DFT-PBEsol predicts that Mn replacing Fe (site 2 of 4) in CoFe7 [P-6m2] (3.57% Mn substitution) (remark: doubtful: it relaxed to a cell whose proportions differ from the given one's by over 8%) has a density of electronic states g(E) within roughly 0.4 eV on either side of the Fermi level of 1.249 states/eV per atom, a spin polarisation in the vicinity of the Fermi level of 2.76 %, a net μ_spin per cell of 2.516 μ_B and a maximum local spin moment of 1.312 μ_B.